Relaxed structures from a DFT study of Zn on Al's site near the interface of amorphous Al2O3 on amorphous In3GaZn2O8

They can include metastable forms and reference structures, such as a clean host or a free molecule. Learned potentials proposed many of the starting structures, and made any amorphous part.

A periodic cell (Al103Ga20In60O316Zn41, net moment 1 μB), relaxed in HSE06:
540
Lattice="11 11 0 -11 11 0 0 0 26.1985" pbc="T T T"
O -3.452 9.47 0.247
O 7.541 9.463 0.235
O 0.329 10.07 0.201
O 0.318 21.041 0.214
In -2.753 3.517 0.401
In -2.764 14.521 0.398
O -5.46 7.186 0.616
O 5.533 7.202 0.629
In 2.588 14.754 0.65
In 2.589 3.744 0.674
Zn -4.065 11.225 0.811
Zn 6.922 11.217 0.794
Zn -7.398 11.326 0.775
Zn 3.585 11.339 0.757
O -1.749 5.16 1.034
Ga -5.251 5.302 1.046
O -1.754 16.161 1.025
Ga -5.257 16.317 1.045
In 3.459 7.47 1.097
O 1.303 7.714 1.134
In -1.611 9.09 1.082
O -4.999 14.177 1.139
O 5.992 14.188 1.132
In 3.47 18.46 1.102
O 1.314 18.693 1.137
In -1.623 20.076 1.081
O 3.876 5.222 1.417
In 0.105 6.007 1.416
O 3.876 16.221 1.412
In 0.106 16.992 1.413
Zn 0.062 2.402 1.617
Zn 0.059 13.408 1.605
O -1.811 2.249 1.71
O 3.266 9.678 1.745
O -1.813 13.257 1.709
O -7.73 9.66 1.755
Zn 1.33 9.712 1.95
O -7.693 13.018 1.925
O 3.296 13.031 1.911
Zn -9.667 9.699 1.956
O 1.06 3.956 2.278
O 1.05 14.978 2.259
O -1.532 7.486 2.401
O -5.133 11.122 2.44
O 5.862 11.119 2.426
O -1.534 18.479 2.406
O -2.135 10.495 2.586
O 8.862 10.484 2.583
O -10.129 11.778 2.574
O 0.866 11.796 2.576
Zn -2.524 5.72 2.731
Zn -2.525 16.717 2.727
O -4.465 5.664 2.754
In -5.632 13.122 2.779
In 5.364 13.117 2.766
O -4.466 16.665 2.754
O 3.91 7.265 3.148
O -7.081 7.256 3.155
Zn 4.136 5.171 3.423
Zn 4.139 16.165 3.421
Zn -2.119 2.697 3.543
Ga -0.666 11.083 3.51
Ga 10.333 11.072 3.502
Ga -8.646 12.521 3.481
Ga 2.354 12.535 3.479
Zn -2.117 13.698 3.544
O 0.577 6.489 3.604
In -6.736 9.429 3.589
O 0.257 9.436 3.635
In 4.262 9.437 3.577
O 0.577 17.491 3.611
O 0.256 20.426 3.641
O -1.553 4.481 4.027
O 7.166 12.948 3.95
O -3.832 12.954 3.959
O -1.552 15.484 4.025
Ga -0.79 7.724 4.11
Ga -0.791 18.721 4.115
O -4.859 8.925 4.204
O 6.137 8.926 4.195
In -3.735 10.692 4.165
In 7.261 10.693 4.157
O -6.259 14.502 4.183
O 4.745 14.494 4.168
In 0.656 4.423 4.313
Zn 2.319 7.091 4.299
O -7.475 11.327 4.299
O 3.528 11.34 4.287
In 0.656 15.426 4.308
Zn 2.322 18.086 4.301
O -0.962 1.46 4.616
In -4.561 6.897 4.589
In 6.44 6.901 4.584
O -0.962 12.469 4.628
O 2.675 5.257 4.833
O 2.677 16.252 4.832
O 1.776 2.564 4.886
O 1.772 13.574 4.888
O -2.452 7.132 4.995
O -2.454 18.132 5.002
O -8.06 8.682 5.239
O 2.943 8.692 5.23
Zn 1.187 9.483 5.39
Zn 1.184 20.476 5.397
O -2.177 10.167 5.608
O 8.812 10.16 5.604
In -4.683 13.879 5.624
In 6.306 13.879 5.612
O -4.139 4.991 5.682
O -4.134 15.99 5.681
O -0.156 8.089 5.886
O -0.164 19.089 5.898
O -4.642 11.488 6.005
Zn 4.327 11.506 6.045
O 6.345 11.491 5.995
In -2.034 4.966 6.059
Zn -6.663 11.495 6.05
In -2.032 15.968 6.06
In 3.121 3.868 6.216
In 3.102 14.889 6.243
O 0.117 4.852 6.285
O -5.836 6.928 6.265
O 5.175 6.937 6.265
O 0.118 15.851 6.283
Zn 1.164 1.577 6.526
In -1.847 12.039 6.502
In 9.151 12.037 6.487
Zn 1.156 12.597 6.534
O -6.476 13.38 6.61
O 4.507 13.395 6.607
O -2.893 2.937 6.748
In -2.111 8.397 6.838
O -2.886 13.942 6.765
In -2.121 19.395 6.84
O -9.843 10.644 6.883
O 1.156 10.66 6.871
Zn 0.376 6.569 7.065
In -7.111 8.239 7.126
In 3.893 8.248 7.118
Zn 0.373 17.566 7.07
Zn -5.143 5.463 7.313
Zn -5.137 16.467 7.309
O -0.405 2.04 7.477
O -0.408 13.042 7.504
O -1.654 6.401 7.637
O -6.674 10.27 7.603
O 4.319 10.28 7.598
O -1.653 17.402 7.643
O 2.129 2.809 7.748
O 2.116 13.827 7.774
O 1.788 7.76 7.858
O 1.78 18.744 7.878
O -3.821 8.734 7.962
O 7.181 8.732 7.983
In 6.444 10.746 8
In -4.55 10.751 8.011
O 4.171 4.702 8.067
O 4.161 15.71 8.081
Ga 0.928 9.465 8.22
Ga 0.928 20.452 8.233
O 8.363 11.547 8.403
O -2.634 11.559 8.427
In -6.994 13.519 8.696
In 4.005 13.521 8.699
O -0.818 9.117 8.767
In 7.774 13.767 8.846
O -0.819 20.126 8.804
O -4.187 4.815 8.921
O -5.039 12.71 8.938
O 5.953 12.707 8.926
In -3.22 13.779 8.866
O -4.18 15.817 8.92
In 0.36 2.994 9.1
In 0.352 14.001 9.128
Zn -2.371 5.583 9.249
O -6.622 8 9.216
O 4.379 8.016 9.215
Zn -2.371 16.592 9.256
O -1.573 3.827 9.707
Zn 2.247 7.515 9.81
O -9.167 9.623 9.84
O 1.823 9.638 9.833
In -7.032 10.073 9.849
In 3.96 10.085 9.845
O -1.573 14.843 9.752
Zn 2.241 18.494 9.835
In -4.45 8.126 9.852
In 6.547 8.139 9.881
In 4.784 5.215 10.029
O -7.706 12.032 9.963
O 3.281 12.04 9.969
In 4.788 16.219 10.046
O -4.92 10.151 10.177
O 6.069 10.169 10.175
In -1.755 11.117 10.233
In 9.266 11.084 10.197
O -0.108 1.284 10.316
Ga -0.877 8.063 10.329
O 1.783 3.776 10.374
O -2.517 7.192 10.402
O -0.118 12.301 10.353
O 1.739 14.778 10.441
O -2.517 18.192 10.419
Ga -0.87 19.054 10.36
O 0.496 6.922 10.626
Zn -9.454 11.43 10.65
Zn 1.536 11.437 10.668
O -6.418 14.266 10.705
O 4.575 14.264 10.702
O 0.497 17.912 10.673
Zn 5.94 12.644 10.921
Zn -5.065 12.671 10.934
O -3.042 12.712 10.924
O 7.961 12.673 10.886
O 3.178 6.321 11.033
O -5.018 6.514 11.137
O 5.98 6.493 11.134
O 3.178 17.314 11.066
O -1.184 9.524 11.512
O -1.175 20.515 11.535
Ga -8.053 13.83 11.557
Ga 2.952 13.832 11.575
In 1.378 5.343 11.831
In -1.81 2.976 11.877
In -1.802 14 11.939
In 1.373 16.336 11.909
O -7.286 9.527 12.006
O 3.714 9.53 12.005
Zn -3.165 6.425 12.159
Zn -3.163 17.424 12.168
In -6.537 7.477 12.296
In 4.455 7.472 12.281
O -8.903 12.353 12.291
O 2.091 12.361 12.308
O -0.172 3.989 12.414
O -3.064 4.557 12.608
O -0.23 15.069 12.562
O -4.801 8.546 12.748
O 6.21 8.536 12.694
O -5.662 12.213 12.689
O 5.345 12.218 12.686
O -3.053 15.582 12.708
O 2.865 4.152 12.828
Zn -5.49 10.329 12.777
Zn 5.512 10.329 12.773
O 2.89 15.143 12.859
O -0.979 1.407 13.295
Ga -1.098 8.987 13.301
O -0.972 12.434 13.331
Ga -1.085 19.967 13.319
O -2.328 7.61 13.501
O -2.318 18.593 13.521
Ga 0.838 1.458 13.584
In 2.447 9.445 13.644
Ga 0.853 12.473 13.623
O 0.6 8.4 13.735
In -8.54 9.456 13.655
O 0.62 19.393 13.761
O 0.842 5.694 13.978
O 3.375 7.517 13.989
O 3.396 18.541 14.014
Al -0.058 4.227 14.136
O 0.921 16.681 14.081
Ga -5.107 12.983 14.23
Ga 5.912 13.033 14.203
O 5.683 14.875 14.249
Al -3.482 4.216 14.287
O -5.401 14.837 14.258
Al -3.629 15.205 14.315
Al -0.034 15.25 14.294
Zn 3.77 4.441 14.399
O 7.717 13.414 14.447
Zn 3.848 15.447 14.4
O -3.305 13.44 14.479
In 7.095 8.508 14.577
In -3.874 8.554 14.605
O -9.639 10.979 14.556
O 1.35 10.963 14.552
O 0.935 2.901 14.721
O -4.637 10.513 14.687
O 6.372 10.464 14.661
O 9.423 9.942 14.837
O -1.591 9.957 14.821
O 0.96 13.888 14.785
Al 0.72 7.1 14.939
O -1.565 4.494 15.018
Al 0.775 18.114 14.992
In -1.836 12.115 15.238
In 9.145 12.084 15.203
O -3.721 5.701 15.359
O -1.432 15.484 15.388
O -3.714 16.64 15.411
O -7.925 9.405 15.722
O 3.044 9.368 15.706
Al 3.615 7.624 15.838
O 4.013 5.764 15.9
Al -2.03 5.956 15.947
O -0.822 7.266 15.855
Al -7.341 7.654 15.852
O -5.369 7.701 15.943
O 5.6 7.668 15.899
O 5.276 12.572 15.931
O 4.068 16.788 15.905
O -0.76 18.271 15.892
O -5.767 12.572 15.955
Al -2.07 17.066 16.091
O 1.89 6.872 16.204
O 2.991 3.531 16.281
Al -1.244 8.98 16.299
Al 1.825 10.529 16.251
Al -9.166 10.551 16.256
Al -4.833 11.09 16.32
Al 6.155 11.053 16.286
O 3.054 14.541 16.281
O 1.955 17.917 16.256
Al -1.227 19.966 16.302
Al 5.723 5.846 16.401
Al -5.219 5.87 16.399
Al 1.209 2.655 16.48
O 8.099 8.342 16.579
O -2.935 8.529 16.627
Al 1.254 13.652 16.556
O -0.619 2.074 16.666
Al 2.354 5.199 16.713
O -0.591 13.087 16.724
Al 2.418 16.213 16.7
O 7.842 11.377 16.787
O -3.162 11.473 16.797
O 0.282 9.739 16.916
O 2.092 12.14 16.862
O -8.966 12.165 16.89
O 0.297 20.739 16.932
O 0.636 4.313 17.044
Al -6.474 13.881 16.967
Al 4.571 13.873 16.954
O 0.723 15.36 17.045
O -5.3 15.186 17.248
O 5.752 15.195 17.225
O 5.474 9.83 17.343
Al -1.239 14.69 17.253
Al -1.218 3.58 17.405
O -5.489 9.875 17.408
O -2.108 5.16 17.528
Al 6.538 8.234 17.479
Al -4.47 8.294 17.495
O -2.096 16.31 17.722
O 8.047 13.885 17.826
O -2.96 14.008 17.774
O 3.822 7.749 17.857
O -7.096 7.78 17.868
O -4.457 17.413 17.918
O -4.371 6.432 17.962
Al -3.725 4.46 18.114
O -8.398 10.293 18.208
O 2.59 10.262 18.212
Al -3.784 15.576 18.165
Al -6.906 9.438 18.344
Al 4.086 9.4 18.324
Al 7.921 12.227 18.333
Al -3.085 12.35 18.328
O 4.216 13.051 18.449
O 2.525 5.316 18.462
O -6.819 13.056 18.463
O 2.586 16.326 18.458
Al 0.818 9.642 18.651
Al 2.561 12.138 18.69
Al -8.465 12.166 18.718
O 1.457 13.595 18.748
Al 0.863 20.654 18.654
O 1.415 2.59 18.842
Al 2.772 17.98 18.942
Al 2.669 6.982 18.952
Al 1.103 15.402 19.023
Al 1.09 4.385 19.107
O 1.281 8.017 19.124
O -0.759 14.537 19.107
O -0.815 3.501 19.198
O -4.198 8.573 19.25
O 6.881 8.731 19.15
O -4.528 11.694 19.152
O 6.46 11.657 19.15
O 1.41 19.05 19.165
O -0.87 9.134 19.261
O 9.337 11.871 19.343
O -1.684 11.954 19.344
O -0.813 20.069 19.271
O 0.02 5.772 19.45
O 0.037 16.809 19.397
O 0.772 11.237 19.518
Al -0.109 12.889 19.457
Al -0.122 1.863 19.556
O -10.215 11.215 19.568
Al -3.802 6.842 19.687
Al -1.579 16.02 19.837
O -3.512 4.77 19.867
Al -0.36 7.47 19.895
O -3.489 15.724 19.929
Zn -3.872 17.964 19.882
Al -0.166 18.48 19.911
Al -1.581 5.065 19.956
O -2.092 6.837 20.022
Al -5.939 12.596 19.97
Al 5.073 12.589 19.963
O -6.483 9.408 20.137
O 4.514 9.387 20.124
Al 9.474 10.342 20.247
Al -1.539 10.417 20.229
O -1.974 17.893 20.218
Al -4.635 10.05 20.266
Al 6.371 10.058 20.259
O -7.667 11.924 20.407
O 3.338 11.922 20.388
O 3.313 6.851 20.581
O 3.438 17.813 20.558
O 1.801 4.341 20.925
O -5.071 6.43 20.88
O 1.807 15.365 20.887
O 5.741 6.354 21.005
O -3.046 10.266 21.042
O -5.133 13.871 20.996
O 5.903 13.873 20.974
O 7.964 10.262 21.066
O 0.442 12.943 21.212
O 0.42 1.904 21.296
Al -6.175 7.809 21.301
Al 4.756 7.803 21.312
Al -4.881 15.655 21.343
Al 6.129 15.673 21.325
Al 0.936 11.227 21.421
O -5.447 11.407 21.37
O 5.554 11.407 21.368
O 2.057 9.856 21.522
Al -7.208 10.536 21.473
Al 3.773 10.521 21.454
Al -10.057 11.192 21.463
O -1.182 4.659 21.632
O 0.13 7.458 21.609
O -8.913 9.847 21.571
O -1.206 15.741 21.57
Al 2.934 16.525 21.639
O 0.192 18.445 21.627
Al 2.91 5.526 21.675
O -0.61 10.453 21.708
O -0.59 21.385 21.721
O 6.156 8.807 21.92
O -4.85 8.839 21.959
Al 1.345 3.111 22.101
Al 1.354 14.125 22.055
O 4.347 15.603 22.207
O 4.28 4.568 22.274
Al -4.512 12.714 22.311
Al 6.495 12.71 22.303
Al 1.672 8.18 22.374
Al 1.72 19.176 22.429
Al 0.084 5.783 22.518
Al 0.106 16.77 22.512
O -7.384 8.267 22.601
O 3.586 8.312 22.605
Al -3.462 9.623 22.628
Al 7.522 9.605 22.637
O -2.851 13.334 22.682
O 8.151 13.319 22.7
O -3.837 4.875 22.84
O 1.842 6.336 22.829
O 1.878 17.304 22.821
O -3.844 15.874 22.856
Al -2.19 4.134 22.992
O -8.294 13.394 23.038
O 2.732 13.461 23.006
Al -2.189 15.16 22.962
O 0.605 4.062 23.342
O -7.034 10.928 23.288
O 3.955 10.954 23.265
O 0.559 15.047 23.292
O -2.049 8.931 23.441
Al -0.577 10.029 23.398
O -10.025 11.39 23.445
O 0.991 11.457 23.396
O -2.057 19.911 23.449
Al -0.575 21.004 23.425
O -3.998 11.112 23.544
O 6.99 11.101 23.548
Al -6.909 14.376 23.542
Al 4.128 14.425 23.514
O -1.231 5.914 23.745
O -5.448 13.382 23.703
O 5.562 13.4 23.686
O -1.222 16.911 23.727
O 0.712 8.841 23.846
Al -8.389 11.828 23.884
Al 2.619 11.887 23.852
O 0.711 19.799 23.866
O -6.025 6.432 24.111
O 4.948 6.457 24.144
Al -4.471 5.777 24.245
Al -6.881 7.902 24.231
Al 4.089 7.925 24.227
Al -2.46 12.552 24.248
Al -4.506 16.776 24.244
Al -5.603 10.811 24.335
Al 5.376 10.822 24.325
Al 8.532 12.527 24.261
Al -1.792 7.413 24.392
Al -1.801 18.394 24.403
O -1.188 11.343 24.539
O -1.671 3.369 24.611
O 9.798 11.318 24.562
O -1.682 14.384 24.594
O -3.481 7.143 24.829
O -5.647 9.108 24.812
O 5.341 9.121 24.801
O -3.495 18.133 24.825
Al 0.069 3.813 24.976
Al 0.057 14.82 24.951
Al 0.508 11.594 25.336
O -7.017 14.356 25.325
O 3.996 14.393 25.297
Al 0.501 0.572 25.365
O 2.77 8.074 25.359
O 2.783 19.045 25.352
O 2.325 11.61 25.525
O -4.403 4.644 25.601
Al 0.971 8.423 25.612
O -8.679 11.567 25.558
O -3.554 12.795 25.638
O 7.44 12.791 25.643
Al -5.338 13.558 25.601
Al 5.666 13.574 25.589
O -4.426 15.652 25.609
Al 0.975 19.393 25.627
O -0.782 7.793 25.776
Al -4.486 8.224 25.819
Al 6.496 8.223 25.806
O -5.822 11.743 25.836
O 5.164 11.761 25.82
O 0.424 13.307 25.842
O -0.786 18.766 25.786
O 0.432 2.29 25.856
O 1.012 4.906 25.989
O 1.011 15.913 25.953
